compound  case  functional  remark  ¹⁷O C_Q [MHz]
low-density amorphous InGaZnO$_{4}$ (4.75 g/cm³)  O atom (bonded to 1 In, 1 Ga and 1 Zn at 1.85 to 2.12 Å), melt-quench model no. 4, without defects  r2SCAN with semicore states  such values missed their lab check; a learned potential made the glass  5.86